Calculated properties

ordered Rb₀.₈K₀.₂I (I4/mmm) was studied in DFT-LDA, where its directional harmonic mean hole mass ⟨1/mh*⟩⁻¹ equals 1.131 mₑ.